{"formula": "Hg5CdS6", "sg": "C2", "case": "wavelength: 193", "xc": "HSE06", "refractive index at 193 nm on HSE06's bands": 2.13, "birefringence at 193 nm on HSE06's bands": 0.153}
{"formula": "gamma-TeO2", "sg": "P212121", "case": "wavelength: 193", "xc": "HSE06", "refractive index at 193 nm on HSE06's bands": 2.19, "birefringence at 193 nm on HSE06's bands": 0.374}
{"formula": "ZnS", "sg": "Pa-3", "case": "wavelength: 193", "xc": "HSE06", "refractive index at 193 nm on HSE06's bands": 2.55, "birefringence at 193 nm on HSE06's bands": 0.000}
{"formula": "inverse trirutile Cr2WO6", "case": "wavelength: 193", "xc": "HSE06", "refractive index at 193 nm on HSE06's bands": 2.20, "birefringence at 193 nm on HSE06's bands": 0.157}
{"formula": "Li3SmI6", "sg": "C2/m", "case": "wavelength: 193", "xc": "HSE06", "refractive index at 193 nm on HSE06's bands": 2.54, "birefringence at 193 nm on HSE06's bands": 0.106}
{"formula": "Ti2IrCuGe2", "sg": "I-42d, #122", "case": "wavelength: 193", "xc": "HSE06", "refractive index at 193 nm on HSE06's bands": 1.95, "birefringence at 193 nm on HSE06's bands": 0.075}